Calculated properties

Q: What does hybrid DFT (HSE06) give for trigonal ordered Mg₀.₂₅Cd₀.₂₅Zn₀.₅O (112̄0) in P3m1 (8.4 Å film)?
A: The IP is 6.81 eV.

Q: What does AM05 give for hexagonal elemental tin in P6₃/mmc?
A: The electronic DOS in a window of about ±0.4 eV centered on the Fermi energy is 0.076 states/eV per atom.

Task: estimate the revPBE+D3(BJ) result for tetragonal ordered Cs₀.₅Li₀.₅Br₀.₇₅Cl₀.₂₅ in P4mm.
Answer: bulk modulus B0 15 GPa

Task: estimate the DFT (r2SCAN) result for α-quartz silicon(IV) oxide (0001) in P3₁21 (9.2 Å film).
Answer: E_vac − E_CBM 4.68 eV
In the lab, SiO2 (phase not stated) shows an electron affinity of 0.9 eV.

Task: estimate the DFT (PBEsol) result for tetragonal Cu1 P1 Si1 Zr1 (100) in P4/nmm (7.1 Å film).
Answer: mean NN distance 2.417 Å, slab thickness d between the centres of the outermost atoms 5.617 Å and smallest interatomic separation 2.260 Å

Q: What does DFT (PBE) give for a (110)-oriented slab of manganous oxide (about 9 Å thick) (remark: not the ground state)?
A: The net magnetization is 2.38 μ_B/atom.

Task: estimate the PET-MAD-S 1.6 (machine-learned potential) result for Hf2CH in R-3m.
Answer: average volume per atom 12.2 Å³ per atom

Q: What does DFT (r2SCAN) give for a (101̄0)-oriented slab of molybdenum monophosphide (about 14 Å thick)?
A: The electron work function is 4.85 eV.